Task: estimate the PW91 result for Au₃CuSn₄(100) surface (C2/m) (10.8 Å film) (remark: doubtful: it includes the strain energy of another functional's geometry).
Answer: surface energy per unit area 0.9 J/m^2

Task: estimate the DFT-PBEsol result for NaBiSSe(100) surface (Pmn2₁) (8.4 Å film) (remark: doubtful: it includes the strain energy of another functional's geometry).
Answer: surface energy per unit area 0.3 J/m^2

Q: What does DFT (LDA) give for InGaAlAs₃(112̄0) surface (P3m1) (8.1 Å film)?
A: The surface energy per unit area is 0.7 J/m^2.

Q: What does PET-OMAD-S (machine-learned potential) give for a Hᵢ× center in HfTaCN (R3m) (28-atom cell, from the pure elements)?
A: The E_form is 1.5 eV.

Q: What does PBE+rVV10L give for an Ag(Cu) center in CoCuSi₄ (R3̄m) (1 in 4)?
A: The D(E) averaged from about 0.4 eV below to about 0.4 eV above EF is 0.294 states/eV per atom.

Q: What does DFT-r2SCAN give for In2SbGa6Al3P12 (C2)?
A: The average bond length from In to its 4 closest atoms is 2.504 Å and the average bond length from Sb to its 4 closest atoms is 2.635 Å.

Q: What does DFT-PBEsol give for a (11-20) film of ScInN₂ (about 8 Å thick ({110} on the underlying cubic axes), with As for the outermost N)?
A: The average nearest-neighbor distance is 2.275 Å, the out-of-plane distance between the outermost atoms is 8.784 Å and the shortest interatomic distance between a substituted site and the remainder of the film is 2.562 Å.

Task: estimate the HSE06@PBE result for Sb₂SSeTe (R3m).
Answer: computed band gap 0.8 eV

Q: What does rev-vdW-DF2 give for a sheet of VFeBr₆ (R3) (1 layer) (remark: not the ground state)?
A: The D(E) averaged from about 0.2 eV below to about 0.2 eV above EF is 1.552 states/eV per atom, the electron spin polarization in an energy window around EF is 10.23 % and the highest spin moment of any atom is 3.577 μ_B.

Task: estimate the DFT-PBEsol result for AuCuAl₄(110) surface (Cmme) (11.0 Å film).
Answer: WF 4.5 eV

Q: What does DFT-r2SCAN give for Hf₂TaC₃(001) surface (Immm) (14.5 Å film)?
A: The D(E) averaged from about 0.2 eV below to about 0.2 eV above EF is 0.298 states/eV per atom.

Task: estimate the DFT (LDA) result for B₂NP(112̄0) surface (P3m1) (7.2 Å film).
Answer: electron affinity (EA) 4.2 eV

Measurements on CuSbS2 (Pnma) find an ionisation energy of 4.98 eV (thermally treated, after in vacuo surface cleaning, residual Na and oxide, XPS).
Q: What does DFT-PBE give for the (010) surface of chalcostibite CuSbS2 (Pnma) (9.6 Å film)?
A: The ionisation energy is 5.0 eV.

Q: What does PET-OMat-S (machine-learned potential) give for ScTi₃N₄ (Cmmm)?
A: The arithmetic mean of the Voigt and Reuss shear moduli is 164.4 GPa and the isotropic Young's modulus in the Voigt–Reuss–Hill (VRH) scheme is 404.6 GPa.

Task: estimate the DFT-PBE result for a sheet of SnO.
Answer: computed band gap 3.0 eV

Q: What does DFT-PBEsol give for Ga substituting for Si (site 2 of 2) in Si3As4 (P31c) (1 in 12)?
A: The cell parameter a is 10.14 Å, the lattice parameter c is 7.158 Å, the average of the 4 shortest interatomic distances from the doping site is 2.466 Å and the relative change in mean atomic volume is 0.388 %.